Simulation summary

Crystal & Space group & Method & Result \\
\hline
nickel orthogermanate (Ni2GeO4) & Fd-3m & r2SCAN+U+rVV10 & density 6.08 g/cm³; energy above competing phases -43 meV/atom \\
In2BiP (1 1 0) surface & I-42d & r2SCAN+rVV10 & surface energy 0.6 J/m² \\